DFT results

Compound	Symmetry	Case	Method	Remark	Molybdenum–carbon separation (3 closest C atoms neighbouring Mo or its initial position) [Å]	Mo–C bond-stretching force constant k (3 closest C among the neighbours of Mo and of its original site) [eV/Å²]	4th shortest Mo···C contact distance among C atoms adjacent to Mo or to its initial position [Å]	k_stretch(Mo–C) for the 4th closest C to Mo among those adjacent to it or to its initial site [eV/Å²]
C	#227	substitutional Mo atom, net charge +2, off-centre Mo in the optimised geometry	HSE	from a small supercell, whose images affect the defect strongly	1.80	37.0	2.10	11.1